Calculated properties

- intermetallic FeRh$_{8}$ [P$\bar{3}$m1, no. 164]: PBE enthalpy of formation 0.00 eV per atom